Computed values

4H-SiC, Mo_Si, 4H polytype, charge +1, spin 1/2, on the quasi-cubic site of Si, about Cs symmetry, nucleus: C with 3 Si at 1.88 to 1.92 Å and 1 Mo at 1.97 Å, 1.97 Å from the atom with the most spin by DD-PBE0 on HSE06 geometries => ¹³C isotropic hyperfine parameter a_iso -12.4 MHz, dipolar ¹³C hyperfine coupling constant T (A∥ = a_iso + 2T) 1.34 MHz, site spin magnetisation (Voronoi-cell integration) 0.012 electrons
cubic diamond (C), N_C-S_C associate, charge +2, spin 1/2, about C3v symmetry, nucleus: C with 4 C at 1.52 to 1.55 Å, 2.3 Å from the atom with the most spin, mean of 3 alike by HSE06 => ¹³C isotropic hyperfine parameter a_iso 8.70 MHz, dipolar ¹³C hyperfine coupling constant T (A∥ = a_iso + 2T) 1.54 MHz, site spin magnetisation (Voronoi-cell integration) 0.010 electrons, s-orbital spin population in the atom's PAW sphere 0.001 electrons, atomic p spin population ρ_p (PAW sphere) 0.005 electrons